When Si: the Si(001) surface with 3 Ge and 2 H added, and 1 Si removed, structure adf403 is calculated with PBEsol, the energy relative to the initial configuration is 1.30 eV.